DFT results

rev-vdW-DF2 predicts that CH3CH2OH(ads) → CH3CH2O(ads) + H(ads) on Ru(0001) with 1.3 nm⁻² of preadsorbed 2,3-dimethylbutadiene (1.59 nm² cell, dmbd: 2,3-dimethylbutadiene) (remark: this method missed its lab check on clean surfaces' barriers; any barrier to entering the layer is left out) has an apparent activation energy relative to the gas-phase reactant of -0.06 eV.
RPBE//rev-vdW-DF2 gives the bond-breaking step CH3CH2I* → CH3CHI* + hydrogen adatom on molybdenum (110) with a preadsorbed CH2CHCH2 density of 2.7 nm⁻² (surface cell area 1.12 nm²) (remark: the barrier may be too high, as the path starts above the reactants' lowest state; any barrier to entering the layer is left out; a reactant or product has no intact minimum; further bonds break past the saddle) an apparent activation energy relative to the gas-phase reactant of 1.12 eV.
rev-vdW-DF2 predicts that Ir(acac)(CO)2* = Ir(acac)(CO)* + CO* on Al-covered Ir(111), 11.2 Al per nm² (1.61 nm² cell, acac: acetylacetonate) (remark: this method missed its lab check on clean surfaces' barriers; the surface itself rearranges; the search may have missed a lower arrangement of the layer; a lower path, on which other bonds change too, may exist; DFT didn't follow the whole path) has an apparent activation energy relative to the gas-phase reactant of -3.22 eV.